We ran r2SCAN meta-GGA on Mg2Sc2Pd3Pt9 [Cm] (Cm order with 42% unlike pairs) and found that its cell volume per atom is 15.4 Å^3/atom.
We ran r2SCAN meta-GGA on SnSi2O6 [No. 21] (-2.4% biaxial strain in the (001) plane) and found that its cell volume per atom is 15.9 Å^3/atom.
We ran r2SCAN meta-GGA on Al5N3PAs [No. 160] (at 10 GPa) (remark: doubtful: the cell's symmetry or starting geometry may have kept it from a lower structure) and found that its cell volume per atom is 12.8 Å^3/atom.
When InPd [No. 221] (-1.5% biaxial strain in the (111) plane) is calculated with PET-OMAD-S (machine-learned potential), the cell volume per atom is 16.9 Å^3/atom.
We ran r2SCAN meta-GGA on Mn2MoN [R3m] (-2% biaxial strain in the (11-20) plane) (remark: doubtful) and found that its cell volume per atom is 11.1 Å^3/atom.
We ran HSE06 hybrid DFT on double perovskite La2MgGeO6 (-2% biaxial strain in the (0001) plane) and found that its cell volume per atom is 11.3 Å^3/atom.
When LiTaO2 [P-6m2] is calculated with r2SCAN meta-GGA, the cell volume per atom is 10.1 Å^3/atom.
When Al5NiCu4 [No. 123] is calculated with DFT (PBEsol), the cell volume per atom is 12.6 Å^3/atom.